DFT results

Na4SrBr6 (space group Cmcm); r2SCAN+rVV10; electron occupation of the 4p subshell per bromine atom: 5.8; mean energy of the filled bromine 4p states measured from the valence band edge: -1.10 eV
CaLa2Cu (space group P4/mmm); r²SCAN; electron occupation of the 5d subshell per lanthanum atom: 2.5; occupied La 5d band centre relative to EF: -1.43 eV; electron occupation of the 4f subshell per lanthanum atom: 0.1; occupied La 4f band centre relative to EF: -1.26 eV; electron occupation of the 3d subshell per copper atom: 9.7; occupied Cu 3d band centre relative to EF: -3.15 eV
Y2PtGe (space group P21/m); r²SCAN; electron occupation of the 4d subshell per yttrium atom: 1.9; occupied Y 4d band centre relative to EF: -2.50 eV; electron occupation of the 5d subshell per platinum atom: 9.0; occupied Pt 5d band centre relative to EF: -3.60 eV; electron occupation of the 4s subshell per germanium atom: 1.4; occupied Ge 4s band centre relative to EF: -8.56 eV
Li3TlCl6 (space group R3); r²SCAN; electron occupation of the 6s subshell per thallium atom: 1.0; mean energy of the filled thallium 6s states measured from the valence band edge: -5.42 eV; electron occupation of the 6p subshell per thallium atom: 1.3; electron occupation of the 3p subshell per chlorine atom: 5.6; mean energy of the filled chlorine 3p states measured from the valence band edge: -1.15 eV
Li2Mo4O13 (space group P-1); r²SCAN; electron occupation of the 4d subshell per molybdenum atom: 3.4; mean energy of the filled molybdenum 4d states measured from the valence band edge: -4.17 eV; electron occupation of the 2p subshell per oxygen atom: 4.7; mean energy of the filled oxygen 2p states measured from the valence band edge: -2.58 eV
Ag6AlSn (space group P4/mmm); r²SCAN; electron occupation of the 4d subshell per silver atom: 9.8; occupied Ag 4d band centre relative to EF: -5.15 eV; electron occupation of the 3p subshell per aluminum atom: 2.6; occupied Al 3p band centre relative to EF: -3.49 eV; electron occupation of the 5s subshell per tin atom: 1.7; occupied Sn 5s band centre relative to EF: -7.45 eV
TlLaZnTe3 (space group Cmcm); r2SCAN+rVV10; electron occupation of the 3d subshell per zinc atom: 10; mean energy of the filled zinc 3d states measured from the valence band edge: -6.89 eV; electron occupation of the 5s subshell per tellurium atom: 1.8; mean energy of the filled tellurium 5s states measured from the valence band edge: -10.44 eV; electron occupation of the 5p subshell per tellurium atom: 4.6; mean energy of the filled tellurium 5p states measured from the valence band edge: -1.81 eV
C8H16Au2N8Ni (space group C2/m); r2SCAN+rVV10; electron occupation of the 3d subshell per nickel atom: 8.3; mean energy of the filled nickel 3d states measured from the valence band edge: -1.82 eV; electron occupation of the 5d subshell per gold atom: 9.5; mean energy of the filled gold 5d states measured from the valence band edge: -3.99 eV; electron occupation of the 2p subshell per carbon atom: 2.7; mean energy of the filled carbon 2p states measured from the valence band edge: -5.48 eV
niobium dioxyfluoride (space group Imma); r²SCAN; electron occupation of the 4d subshell per niobium atom: 2.4; mean energy of the filled niobium 4d states measured from the valence band edge: -3.65 eV; electron occupation of the 2p subshell per oxygen atom: 4.8; mean energy of the filled oxygen 2p states measured from the valence band edge: -2.00 eV; electron occupation of the 2p subshell per fluorine atom: 5.5; mean energy of the filled fluorine 2p states measured from the valence band edge: -4.22 eV
Y2ZrIn (space group P4/mmm); r²SCAN; electron occupation of the 5p subshell per indium atom: 2.3; occupied In 5p band centre relative to EF: -2.02 eV
Ti10Sn3Bi3 (space group P-62m); r²SCAN; electron occupation of the 3d subshell per titanium atom: 3.0; occupied Ti 3d band centre relative to EF: -1.42 eV; electron occupation of the 5s subshell per tin atom: 1.4; occupied Sn 5s band centre relative to EF: -8.16 eV; electron occupation of the 5p subshell per tin atom: 3.2; occupied Sn 5p band centre relative to EF: -3.05 eV
Rb2AuIBr6 (space group P21/c); r2SCAN+rVV10; electron occupation of the 4p subshell per rubidium atom: 6.0; mean energy of the filled rubidium 4p states measured from the valence band edge: -9.56 eV; electron occupation of the 5d subshell per gold atom: 9.2; mean energy of the filled gold 5d states measured from the valence band edge: -4.01 eV; electron occupation of the 5p subshell per iodine atom: 4.9; mean energy of the filled iodine 5p states measured from the valence band edge: -1.63 eV
Sc2RhGa5 (space group I4/mmm); r²SCAN; electron occupation of the 3d subshell per scandium atom: 2.0; occupied Sc 3d band centre relative to EF: -2.32 eV; electron occupation of the 4d subshell per rhodium atom: 8.4; occupied Rh 4d band centre relative to EF: -2.44 eV; electron occupation of the 4s subshell per gallium atom: 1.1; occupied Ga 4s band centre relative to EF: -6.58 eV
CaYRh2 (space group P4/mmm); r²SCAN; electron occupation of the 4d subshell per yttrium atom: 2.0; occupied Y 4d band centre relative to EF: -2.22 eV; electron occupation of the 4d subshell per rhodium atom: 8.7; occupied Rh 4d band centre relative to EF: -1.92 eV
RuPt2Sn4 (space group R-3m); r²SCAN; electron occupation of the 4d subshell per ruthenium atom: 7.6; occupied Ru 4d band centre relative to EF: -1.80 eV; electron occupation of the 5d subshell per platinum atom: 9.0; occupied Pt 5d band centre relative to EF: -3.82 eV; electron occupation of the 5s subshell per tin atom: 1.4; occupied Sn 5s band centre relative to EF: -7.52 eV
C17H6F4I2N2O (space group P-1); r2SCAN+rVV10; electron occupation of the 2p subshell per nitrogen atom: 3.5; mean energy of the filled nitrogen 2p states measured from the valence band edge: -3.56 eV; electron occupation of the 5p subshell per iodine atom: 4.8; mean energy of the filled iodine 5p states measured from the valence band edge: -1.49 eV; electron occupation of the 2p subshell per fluorine atom: 5.2; mean energy of the filled fluorine 2p states measured from the valence band edge: -6.10 eV